DFT results

AlSc$_{3}$YN$_{5}$ in Imm2 | GGA-PBE | average volume per atom 11.6 Å^3/atom
In8AsP3Sb4 in P3m1 | PET-OMAD-S (machine-learned potential) | average volume per atom 30.2 Å^3/atom
In4Al2N4AsP in Cm | GGA-PBEsol | average volume per atom 17.1 Å^3/atom
GePb2 in I-4m2 | PET-OMAD-S (machine-learned potential) | average volume per atom 34.8 Å^3/atom